Calculated properties

According to r²SCAN+rVV10, triclinic C16H12ClNO3 (P-1) has a Bader partial charge averaged over C sites of 0.21 e, a Bader partial charge averaged over H sites of 0.16 e, a Bader partial charge averaged over O sites of -1.20 e, a Bader partial charge averaged over N sites of -1.37 e and a Bader partial charge averaged over Cl sites of -0.25 e.